The manganese impurity atom on the (0001) facet of hexagonal Ru [#194] (unreconstructed, with the B step (close-packed, with a triangular microfacet), on the vicinal (01-19) surface with terraces 10.5 Å wide on average, between A and B steps in turn, one Mn per 8.1 Å of step, with Mn in place of a top-layer Ru atom in the terrace's middle) was studied in r²SCAN+rVV10 on rescaled PBEsol geometries (remark: relaxed with another moment than this method's; this functional magnetizes the slab), where its atomic magnetic moment of manganese equals 3.8 μB.
Within PBEsol, S at a vacancy of Al near Al on Cu's site in CuAl2 [I4/mcm] (remark: not checked against measurements) is found to have an E_f − E_f(S_Cu) of -0.27 eV.
An O atom (bonded to 4 Zn; 3.88 Å from the defect) at interstitial H (charge -1; as a hydroxyl; nearest metals Zn at 2.4 Å, Zn at 2.6 Å, Zn at 2.7 Å, Zn at 2.9 Å and Zn at 3.0 Å) in a-InZnO (In:Zn = 1:5) was studied in r2SCAN (remark: such values missed their lab check; a learned potential made the glass; it may ionize in a larger cell; metals trap two of the electrons, and in HSE06 such forms are almost never as stable as charge +1), where its oxygen-17 quadrupolar coupling C_Q equals -1.93 MHz and its asymmetry parameter of the nuclear quadrupole interaction equals 0.51.
P bound to the Au vacancy in cubic AuAl2 [#225] (P next to 8 Al) was studied in r2SCAN (remark: rough, from a coarse k-mesh), where its Ω_rel equals -5.3 Å3.
Within r2SCAN, AlAs [F-43m] (under a constant hydrostatic pressure of 4 GPa, in tension along [111], other stresses relaxed, stress and strain counted from the hydrostatic state) is found to have an Al-As bond length (most elongated bond of this type) under a tensile strain of 0% of 2.419 Å, an Al-As bond length (most elongated bond of this type) under a tensile strain of 1% of 2.430 Å, an Al-As bond length (most elongated bond of this type) under a tensile strain of 2.5% of 2.449 Å, an Al-As bond length (most elongated bond of this type) under a tensile strain of 5% of 2.485 Å, an Al-As bond length (most elongated bond of this type) under a tensile strain of 7.5% of 2.527 Å and an Al-As bond length (most elongated bond of this type) under a tensile strain of 10% of 2.575 Å.
Within r²SCAN on r²SCAN+rVV10 geometries, an O atom (bonded to O, and to Si of the surface) of intact adsorbed O2 on clean p(2×2)-reconstructed Si0.5Ge0.5(100) surface with asymmetric dimers (coverage 0.82 per nm²) (remark: one random arrangement of the alloy; at best metastable, as a reacted form is lower; less sure, as electrons probably drifted into a level that the hole pulls down) is found to have a QTAIM charge of O in the presence of the core hole, including the hole's charge of -0.50 e and a Bader electrons gained by the adsorbate upon core-hole creation (overestimates the charge transfer) of 0.47.
Within HSE06-D3(BJ)//r²SCAN+rVV10, the ligand transfer O* + SO2Cl2 → O-SO2Cl* + Cl*, which hands Cl to a top Y atom (originally bonded to 5 O) on bare bixbyite-type Y2O3(111) (1.94 nm² cell) (remark: not checked against measurements) is found to have an E_ads before reaction (negative = bound) of -1.28 eV and an E(product) − E(separated reactants) of -2.64 eV.
the Si-N bond-breaking reaction in wet etching of silicon nitride by aqueous F⁻ (cluster model Si(OH)3-NHSi(NH2)3) (3 further explicit waters, etchant at 1 mol/L, an alternative to the lowest path found, associative path) was studied in r²SCAN-D4/SMD//B3LYP-D4 (remark: this method missed its lab check; ωB97M-V's Si-N barriers are far below those from measured etch rates), where its Δ‡G at 25 °C (greatest increase from the reactants or any preceding local minimum) equals 56.9 kJ mol⁻¹.
Si3H8* → SiH3SiH2SiH2* + H* on Si-terminated TaSi2(10-12) with 11.8 Si/nm² preadsorbed (1.53 nm² cell) was studied in harmonic transition-state theory on RPBE//rev-vdW-DF2 (remark: the reactant is unbound in this method, so this means little), where its log10(kf/s⁻¹) at 200 °C equals 7.7, its log10(kf/s⁻¹) at 300 °C equals 8.4 and its log10(kf/s⁻¹) at 400 °C equals 8.9.
An O atom (bonded to 2 In and 2 Ga; 2.53 Å from the defect) at an O vacancy holding one H (charge -1; as H on metal; the missing O was bonded to 2 In and 2 Ga; nearest metals Ga at 1.6 Å, Ga at 1.7 Å, In at 2.5 Å, In at 2.9 Å and In at 3.5 Å) in amorphous InGaZnO_x (In/Ga/Zn molar ratio 3/2/1) was studied in LAK on r²SCAN geometries (remark: such values missed their lab check; a learned potential made the glass; metals trap two of the electrons, and in HSE06 such forms are almost never as stable as charge +1; includes a lasting rearrangement of the glass), where its oxygen-17 quadrupolar coupling C_Q equals 3.56 MHz.
Within HSE06, a Si dangling bond (backed by three Si, a centre of the Pb family) with added F near the interface of Si(110)/SiO2/HfO2 system (0.9 Å into the Si from interface 1, the upper (110) face of Si against SiO2) (remark: one site in one model; shallow levels aren't counted; a lower structure may be missing) is found to have a Fermi-level-independent charge state within the band gap of Si of 0.00 e.
Within PBEsol on HSE06 geometries, a F–Hf defect pair (F_{O}–Hf_{Zr}) in monoclinic ZrO2 (charge 0, spin 1/2, on the O site with 3 Zr at a mean 2.09 Å, about C1 symmetry, nucleus: Hf with 6 O at 2.04 to 2.24 Å and 1 F at 2.12 Å, part of the defect, 4.18 Å from the atom with the most spin) (remark: hardly checked against measurements for such a metal; the isotropic part lacks core polarization) is found to have an isotropic hyperfine coupling constant of ¹⁷⁷Hf of -0.47 MHz and a ¹⁷⁷Hf anisotropic hyperfine parameter b (A∥ = a + 2b) of -0.09 MHz.
thermal ALD of NiSi on the nickel/silicon-terminated (111) face of NiSi with (TMEDA)NiCl2 in the first half-cycle and SiH2I2 in the second (doses: 10 Pa for 2 s then 100 Pa for 10 s, with 5 s purges, tmeda: tetramethylethylenediamine) was studied in a mean-field microkinetic model on r²SCAN+rVV10//rev-vdW-DF2 (worse than guessing on published processes) (remark: this model missed its lab check; growth from the precursor alone may be false; the model has no sink for the precursor's carbon, so any that stays limits growth; some by-products' volatility is assumed; the precursor may be bound too weakly, as this method favours another spin; a dose's limit may be the assumed depth at some temperatures; near this end, the deposit may be partly another silicide or the metal), where its low-temperature edge of the ALD window for temperatures scanned from 50 to 400 °C equals 325 °C.
Within r²SCAN+rVV10, Mg on S's site in free-standing monolayer 2H-MoS2 (remark: not checked against measurements) is found to have a ΔHf (q = 0) from hcp Mg and α-S of 2.80 eV.
Within DD-r²SCAN, an As–vacancy defect pair (As_{N}–V_{N}) in hexagonal GaN (net spin 1 μB at charge +2 and 0 μB at charge +1) (remark: one charge is never the lowest (negative U); such barriers missed their lab check, and real ones can be far lower) is found to have a height of the crossing point above the initial-state minimum in the configuration coordinate diagram, electron capture at q = +2 of 1.36 eV, a Marcus barrier height for electron trapping at the defect with charge +2 of 1.69 eV and a Marcus barrier for hole capture in charge state +1 of 0.00 eV.
Within rev-vdW-DF2//r²SCAN+rVV10, the reaction NH2* → NH* + H* (decomposition of an adsorbed fragment; the group's H moves to a surface C atom that is two bonds from its site) at two neighbouring top atoms (C-NH2 and bare C) on otherwise H-terminated (111) face of diamond (0.88 nm² cell) (remark: not checked against measurements) is found to have a reaction energy ΔE of 0.04 eV.
Within HSE06+D3(BJ)//r²SCAN+rVV10, Fe_2/β-Si3N4(10-10) with surface NH2 and NH densities of 4.5 and 4.5 nm⁻², respectively (lowest form found, unreacted with the surface) (remark: the same calculation in r2SCAN+rVV10 missed its lab check; may include a change of the surface itself; rests on an intact structure that is metastable against reacting with the surface; the program warned about an electronic state; the flat form isn't level) is found to have an average adatom–adatom binding energy per atom of the cluster, isolated-adatom reference (positive = attractive) of 0.13 eV and an energy to remove one atom from the cluster as an isolated adatom of 0.26 eV.
Within HSE06 on r²SCAN geometries, a Zn atom (bonded to 4 O; 2.62 Å from the defect) at interstitial H (charge -1; as a hydroxyl; nearest metals Zn at 2.5 Å, Zn at 2.6 Å, Zn at 2.7 Å, In at 2.9 Å and Zn at 3.2 Å) in a-InZnO (In:Zn = 1:1) (remark: such values missed their lab check; a learned potential made the glass; it may ionize in a larger cell; metals trap two of the electrons, and in HSE06 such forms are almost never as stable as charge +1) is found to have a ⁶⁷Zn NMR quadrupolar coupling parameter C_Q of 15.9 MHz.
the reaction SiH4* + Cl* → SiH3* + HCl* on Si-terminated HfSi(210) (axes b < c < a) was studied in harmonic transition-state theory on r²SCAN+rVV10//rev-vdW-DF2 (remark: the same calculation in rev-vdW-DF2 missed its lab check on barriers; the path's real top is probably higher; only an estimate, as no saddle converged; a reactant or product has no intact minimum), where its log10 of the forward rate coefficient in s⁻¹ per surface site at 200 °C, for unit coverages of the reactants equals -8.3, its log10 of the forward rate coefficient in s⁻¹ per surface site at 300 °C, for unit coverages of the reactants equals -4.4 and its log10 of the forward rate coefficient in s⁻¹ per surface site at 400 °C, for unit coverages of the reactants equals -1.7.
Within LAK on r²SCAN geometries, a Zn atom (bonded to 4 O; 3.44 Å from the defect) at interstitial H (charge -1; as H on metal; nearest metals Zn at 1.7 Å, Ga at 1.7 Å, Ga at 2.8 Å, Ga at 3.0 Å and Ga at 3.4 Å) in a-GaZnO (Ga:Zn = 2:1) (remark: such values missed their lab check; a learned potential made the glass; usually not the lowest form at this charge; the sign means little, as η is near 1) is found to have a ⁶⁷Zn NMR quadrupolar coupling parameter C_Q of 17.9 MHz.
Within ωB97M-V//ωB97X-D3(BJ), the gas-phase ligand exchange Mo((CH3)3CN)2Cl2 + AlH3 → MoH((CH3)3CN)2Cl + AlH2Cl is found to have a κ_Eckart (highest TS, 100 °C) of 1, a κ_Eckart (highest TS, 200 °C) of 1, a κ_Eckart (highest TS, 300 °C) of 1 and a κ_Eckart (highest TS, 400 °C) of 1.
Within RPBE//rev-vdW-DF2, the reaction Ru(acac)2(CO)2* → Ru(acac)2(CO)* + CO* on Al-terminated RuAl(100) precovered with 1.9 CH3CH(CH2)CH3 per nm² (1.61 nm² cell, acac: acetylacetonate) is found to have an activation energy (Ea) relative to the adsorbed reactant state of 1.40 eV and an Ea,app (from the gas-phase reactant) of 0.44 eV.
thermal ALD of MoSi2 on Si-terminated tetragonal MoSi2(112) from MoF6, then Si3H8 (doses: 10 Pa for 2 s then 100 Pa for 10 s, with 5 s purges) was studied in a mean-field microkinetic model on optB88-vdW//rev-vdW-DF2 (worse than guessing on published processes) (remark: this model missed its lab check; some by-products' volatility is assumed; saturation is unsure, as dense layers rebuild the surface; a dose's limit may be the assumed depth at some temperatures), where its low-temperature edge of the ALD window for temperatures scanned from 50 to 400 °C equals 200 °C.
H interstitial in an amorphous In-Mg mixed oxide (In:Mg = 5:1 by moles of metal) (145-atom sample no. 6, Fermi level at the conduction band minimum, against ½H2) was studied in HISS (remark: a learned potential made the glass; not checked against measurements; includes a lasting rearrangement of the glass), where its defect formation energy at the lowest-energy site (q = -1, OH beside two trapped electrons) equals 0.17 eV.
Within HSE06, Y substituting for Zr (Y_{Zr}) in ordered Hf0.5Zr0.5O2 [#7] (polar orthorhombic phase, Hf and Zr in alternate (001) planes, charge +1, spin 1, about C1 symmetry, nucleus: O with 1 Zr at 2.13 Å, 1 Hf at 2.19 Å and 1 Y at 2.38 Å, with the most spin) (remark: a lower, rearranged state exists) is found to have an oxygen-17 hyperfine interaction tensor eigenvalue closest to zero of 36.8 MHz, a ¹⁷O A-tensor eigenvalue of intermediate magnitude of 38.0 MHz, a ¹⁷O A-tensor eigenvalue of largest magnitude of -142 MHz and a core-polarization contribution to the ¹⁷O isotropic hyperfine coupling constant of 51.4 MHz.
The etch step (*Ge)2(*GeI)GeI → the surface without it + GeI2(g) (GeI2 leaving, with its neighbour's I; once the site has reacted with 1 I2) on p(2×2) asymmetric-dimer reconstruction of bare Ge(100) (1.28 nm² cell) was studied in r²SCAN+rVV10 (remark: for the first to leave a perfect terrace; its electronic state is in doubt), where its ΔE_ZPE for the reaction to the separated products equals -0.07 eV.
Within CCSD(T)//ωB97X-D3(BJ), gaseous GeMe2(CF3) (name: dimethyl(trifluoromethyl)germanium) (remark: not checked against measurements) is found to have a vertical IE of 8.35 eV, an adiabatic ionization energy (AIE) of 7.30 eV, an electron affinity at the fixed neutral geometry of 1.34 eV, an EA_ad of 2.11 eV and an E(neutral) − E(anion) at the anion's equilibrium geometry of 2.72 eV.
Within PBEsol, rock salt AlN with In on 12.5% of the cation sites and Gd on 12.5% of the cation sites (stress-free, one quasi-random Al36In6Gd6N48 cell) (remark: the same calculation in r2SCAN+rVV10 missed its lab check) is found to have an energy difference from the wurtzite phase, E − E_wurtzite of 355.7 meV per formula unit.
A C atom (in C14H17Ru; bonded to 2 C, and to 3 Ta of the surface) of reacted Ru(EtCp)2 (split into C14H17Ru (on Ta) and H (on Ta)) on pristine tantalum (110) substrate (coverage 0.81 per nm²) was studied in r²SCAN+rVV10 (remark: other products may be lower), where its shortest C–C bond equals 1.44 Å, its longest C–C bond length equals 1.51 Å, its minimum adsorbate–substrate bond length d(C–Ta) equals 2.18 Å, its d_max(C–Ta) to the surface equals 2.40 Å and its perpendicular height above the outermost heavy atom of the adsorbate-free substrate equals 1.5 Å.
Within ωB97X-D3(BJ), the transition state of the gas-phase reaction HfCp2Cl2 + Si(NH2)4 → Hf(NH2)CpCl2 + Si(NH2)3(cyclo[CHCHCHCHCH]) (singlet path; second reactant: a molecular model of an amino group; surface modeled: silicon nitride) (remark: another of the model's groups binds in the highest saddle, which may lie too low) is found to have an interatomic distance R(Hf-C) of the cleaving bond of 2.69 Å, a Mayer bond order for the Hf-C bond being cleaved of 0.34, an interatomic distance R(Si-N) of the cleaving bond of 1.79 Å, a Mayer bond order for the Si-N bond being cleaved of 0.96, a forming Hf–N bond length of 2.32 Å and a Mayer bond index for the forming Hf-N bond of 0.56.
Within PBEsol + harmonic transition-state theory on rescaled r²SCAN geometries and vibrations, O_{i} migration in trigonal Nb2N [#162] (in the fastest direction, within the (001) plane) (remark: not checked against measurements) is found to have a base-10 logarithm of the diffusivity D (m²/s) at 100 °C of -31.4, a base-10 logarithm of the diffusivity D (m²/s) at 400 °C of -20.1, a base-10 logarithm of the diffusivity D (m²/s) at 800 °C of -14.9, a diffusion activation energy Q (from the slope of the Arrhenius plot at 400 °C) of 1.88 eV and a log₁₀[D₀/(m² s⁻¹)] at 400 °C of -6.0.
La in solid solution in orthorhombic TiSi [#62] (rich limits set by the pure elements or spontaneous vacancies, ignoring other compounds) was studied in RPBE on r²SCAN geometries (remark: the same calculation in r2SCAN missed its lab check; this route is in doubt), where its equilibrium activation energy for diffusion by the Si vacancy mechanism, relative to its most stable site (Ti-rich limit) equals 2.38 eV and its equilibrium activation energy Q for diffusion via Si vacancies in the Si-rich limit, measured from its lowest-energy site equals 6.82 eV.